FeNi4Pt3 (space group #71) | PET-OMat-S (machine-learned potential) | volume: 13 Å³/atom
HfMn2V6 (space group #12) | rMS-RPBEl | density of states within about 0.2 eV of the Fermi level: 1.007 states/eV per atom
Ag2Ga2La3NiSn (space group #44) | MACE-MPA-0 (machine-learned potential) | energy of formation: -0.5 eV/atom
Al4CoNiRh2 (space group #99) | PET-OMat-S (machine-learned potential) | lowest optical phonon at the zone centre (negative if imaginary): 102.8 cm⁻¹